crystal, symmetry, case, theory, effective mass of electrons [m₀]
CdZn2Se3, "P3m1, #156", "+1.5% uniaxial strain along [11-20], other dimensions held", r2SCAN, 0.11